Computed values

Task: estimate the PBE+rVV10L result for Zr3N (space group R-3c) ((0001)-plane biaxial strain: -1.5%) (remark: doubtful: it includes the strain energy of another functional's geometry).
Answer: strain energy 12.90 meV per atom

Task: estimate the rigid-ion Morse (force field) result for SrCu2O2 (space group I41/amd) (+3% (001) biaxial strain, out-of-plane dimension fixed) (remark: doubtful: it relaxed to a cell whose proportions differ from the given one's by over 8%).
Answer: strain energy 8.233 meV per atom and average of the two in-plane principal stresses (tension taken as positive) 2.962 GPa

Task: estimate the r2SCAN result for stannite Cu2CdSnSe4 (space group I-42m) (+3% uniaxial strain along [110], other dimensions held).
Answer: strain energy 6.260 meV per atom and uniaxial stress (tension positive) 2.772 GPa

Task: estimate the LDA result for PtS2 (space group P-3m1) ((0001)-plane biaxial strain: +2%).
Answer: strain energy 10.08 meV per atom and average of the two in-plane principal stresses (tension taken as positive) 4.949 GPa